Calculated properties

BaNi2Ge (space group Pmmn, No. 59) by DFT-r2SCAN -> square root of the per-axis mean-square displacement (MSD) of Ba at 0 K 0.043 Å, square root of the per-axis mean-square displacement (MSD) of Ni at 0 K 0.045 Å, square root of the per-axis mean-square displacement (MSD) of Ge at 0 K 0.042 Å